First-principles data

[DFT-r2SCAN] Sr3GeO5 (space group I4/mcm): zz component of the Ge electric-field-gradient tensor in its principal axis system = -3.26 ×10²¹ V/m², asymmetry parameter η of the Ge EFG tensor = 0.00, abs(C_Q) for Ge = 15.4 MHz, highest pure quadrupole resonance frequency of germanium = 2.57 MHz